Q: What does PBE+D3 give for a (111) film of CaCl2 (approx. thickness 8 Å, F instead of the outermost Cl)?
A: The ionization energy is 6.3 eV.

Q: What does PBEsol give for Al2AsSb (space group R3m)?
A: The lattice constant a is 4.189 Å and the lattice constant c is 20.57 Å.

Experimentally, the (110) surface of ZnSe (F-43m) has a surface energy of 0.6 J/m² ((110) face, fracture energy, fracture experiments).
Task: estimate the PBEsol result for cubic ZnSe(110) surface (t_film = 11.9 Å).
Answer: surface energy 0.4 J/m²

Q: What does r2SCAN give for Nb6AlSn (space group Pm-3, cubic)?
A: The volume is 18 Å³ per atom.

Q: What does MACE-MPA-0 (machine-learned potential) give for ordered Ta0.5Nb0.5P (space group P-6m2, hexagonal) (remark: without LO-TO splitting)?
A: The highest zone-center phonon is 251 cm⁻¹.

Task: estimate the PBEsol result for a neutral Nb-on-Hf antisite defect (Nb(Hf)) in HfZrNbS6 (space group P3m1, trigonal) (36-atom supercell).
Answer: density of states within about 0.4 eV of the Fermi level 0.354 states/eV per atom

Q: What does PBE give for WMo2(001) surface (space group Fmmm, orthorhombic) (t_film = 6.7 Å) (remark: doubtful: it includes the strain energy of another functional's geometry)?
A: The surface energy is 3.1 J/m².

Task: estimate the PET-OMat-S+D3(BJ) (machine-learned potential) result for cubic BAs(110) surface (space group F-43m, cubic) (t_film = 8.5 Å).
Answer: surface energy 1.9 J/m²

Task: estimate the PBE result for TaNbAsP(010) surface (space group Imm2, orthorhombic) (t_film = 5.1 Å).
Answer: surface energy 2.5 J/m²

Task: estimate the PBE result for HfZrO2STe (space group P21, monoclinic).
Answer: electron effective mass 0.76 electron masses

Task: estimate the HSE03 result for LaY3O4I4 (space group I4mm, tetragonal) (remark: doubtful: it includes the strain energy of another functional's geometry).
Answer: energy of mixing from LaOI and YOI in the P4/nmm structure 10.62 meV/atom

Q: What does PBEsol give for a Fe substitutional on Mo (Fe(Mo)) in a sheet of MoS2 (1 out of 12)?
A: The largest spin moment on one atom is 1.136 μB.

Q: What does PBE give for TiAg(100) surface (space group P4/nmm, tetragonal) (t_film = 8.5 Å)?
A: The calculated band gap is 0.0 eV.

In the lab, ZrO2 (P42/nmc) shows a band gap of 5.8 eV (tetragonal).
Task: estimate the mBJ result for ZrO2 (space group P42/nmc, tetragonal).
Answer: calculated widest gap near the Fermi level 5.032 eV and calculated gap between filled and empty levels 5.032 eV

Q: What does revPBE give for PtGe2(010) surface (space group Pnnm, orthorhombic) (t_film = 9.3 Å)?
A: The density of states within about 0.2 eV of the Fermi level is 0.580 states/eV per atom.

Task: estimate the LDA result for theta-Al2O3(100) surface (t_film = 17.4 Å).
Answer: ionization energy 7.2 eV